An In atom (bonded to 5 O at 2.05 to 2.23 Å and 1 F at 2.20 Å; bonded to the added F; 2.6 Å into the amorphous InGaZnO4 from the interface) at an O vacancy with added F (charge +1; 3.5 Å into the amorphous InGaZnO4 from the interface) in a stack of SiO₂ on InGaZnO₄ (both amorphous, model 2) was studied in r2SCAN ΔSCF on HSE06 geometries (remark: atoms' shifts narrowly missed their lab check; one small model of the interface), where its EB − ⟨EB⟩ for In 3d (average taken inside the amorphous InGaZnO₄ without the defect) equals 0.73 eV.
An In atom (bonded to 1 N at 2.12 Å and 5 O at 2.17 to 2.45 Å; bonded to the added N; 1.0 Å into the amorphous InGaZnO4 from the interface) at an O vacancy with added N (charge -1; 0.1 Å into the amorphous InGaZnO4 from the interface) in a stack of amorphous Al2O3 on amorphous InGaZnO4 was studied in HSE06 ΔSCF (remark: atoms' shifts narrowly missed their lab check; one small model of the interface; includes a wider rearrangement of the stack), where its In 3d chemical shift relative to the same atom in the absence of the defect equals -0.52 eV.